First-principles data

Crystal	System	Functional	Remark	Result
CHCOH(ads) on RuAl(110) with Al/Ru termination	-	rev-vdW-DF2	-	closest C(ads)–Al(surf) contact 2.09 Å; closest C(ads)–Ru(surf) contact 2.16 Å; carbon–hydrogen bond length in the adsorbate 1.10 Å; r(C–C) within the adsorbate 1.40 Å; carbon–oxygen bond length in the adsorbate 1.38 Å; oxygen–hydrogen bond length in the adsorbate 0.98 Å
CH3 adsorbed on Al-terminated θ-CuAl2(001) precovered with 2.2 hfac per nm²	1.83 nm² cell, hfac: hexafluoroacetylacetonate	rev-vdW-DF2	the surface itself rearranges; the layer rearranges into a lower form than its reference; the search may have missed a lower arrangement of the layer	closest C(ads)–Al(surf) contact 1.99 Å; carbon–hydrogen bond length in the adsorbate 1.10 Å